1. Bi<sub>2</sub>Hf<sub>2</sub>Ti<sub>3</sub> (space group C2/m): DFT-r2SCAN 44 component of the elastic stiffness tensor in Voigt notation 69.9 GPa, 55 component of the elastic stiffness tensor in Voigt notation 52.4 GPa, 66 component of the elastic stiffness tensor in Voigt notation 80.8 GPa, 15 component of the elastic stiffness tensor in Voigt notation 15.1 GPa, 25 component of the elastic stiffness tensor in Voigt notation 10.7 GPa, 35 component of the elastic stiffness tensor in Voigt notation -0.5 GPa
2. Cr2MoO8 (space group Cmm2): r2SCAN+U+rVV10 11 component of the elastic stiffness tensor in Voigt notation 259 GPa, 12 component of the elastic stiffness tensor in Voigt notation 103 GPa, 13 component of the elastic stiffness tensor in Voigt notation 43.3 GPa, 22 component of the elastic stiffness tensor in Voigt notation 284 GPa, 23 component of the elastic stiffness tensor in Voigt notation 51.2 GPa, 33 component of the elastic stiffness tensor in Voigt notation 37.9 GPa
3. Ca<sub>2</sub>Ga<sub>4</sub>SnZn<sub>3</sub> (space group P-4m2): DFT-r2SCAN 11 component of the elastic stiffness tensor in Voigt notation 105 GPa, 12 component of the elastic stiffness tensor in Voigt notation 36.7 GPa, 13 component of the elastic stiffness tensor in Voigt notation 32.4 GPa, 33 component of the elastic stiffness tensor in Voigt notation 144 GPa, 44 component of the elastic stiffness tensor in Voigt notation 34.8 GPa, 66 component of the elastic stiffness tensor in Voigt notation 32.7 GPa
4. MgNi3Si2 (space group P63/mmc): DFT-r2SCAN 11 component of the elastic stiffness tensor in Voigt notation 310 GPa, 12 component of the elastic stiffness tensor in Voigt notation 128 GPa, 13 component of the elastic stiffness tensor in Voigt notation 74.0 GPa, 33 component of the elastic stiffness tensor in Voigt notation 154 GPa, 44 component of the elastic stiffness tensor in Voigt notation 60.9 GPa
5. La4MgAg (space group P4/mmm): DFT-r2SCAN 11 component of the elastic stiffness tensor in Voigt notation 55.0 GPa, 12 component of the elastic stiffness tensor in Voigt notation 20.2 GPa, 13 component of the elastic stiffness tensor in Voigt notation 26.1 GPa, 33 component of the elastic stiffness tensor in Voigt notation 38.4 GPa, 44 component of the elastic stiffness tensor in Voigt notation 29.0 GPa, 66 component of the elastic stiffness tensor in Voigt notation 22.7 GPa
6. Ti5FeZn4 (space group P4/mmm): DFT-r2SCAN 11 component of the elastic stiffness tensor in Voigt notation 180 GPa, 12 component of the elastic stiffness tensor in Voigt notation 81.9 GPa, 13 component of the elastic stiffness tensor in Voigt notation 110 GPa, 33 component of the elastic stiffness tensor in Voigt notation 129 GPa, 44 component of the elastic stiffness tensor in Voigt notation 98.9 GPa, 66 component of the elastic stiffness tensor in Voigt notation 83.6 GPa
7. AgCoO<sub>4</sub>P (space group I-4): r2SCAN+U 11 component of the elastic stiffness tensor in Voigt notation 108 GPa, 12 component of the elastic stiffness tensor in Voigt notation 68.2 GPa, 13 component of the elastic stiffness tensor in Voigt notation 72.5 GPa, 33 component of the elastic stiffness tensor in Voigt notation 78.9 GPa, 44 component of the elastic stiffness tensor in Voigt notation 16.6 GPa, 66 component of the elastic stiffness tensor in Voigt notation 17.8 GPa
8. Mn4CrO8 (space group C2/m): r2SCAN+U 46 component of the elastic stiffness tensor in Voigt notation -3.1 GPa